First-principles data

[r²SCAN] VZn/a-Al2O3 gate stack (remark: a learned potential made the glass; this method failed a lab check: effective work function on HfO₂): gate electrode EWF = 3.86 eV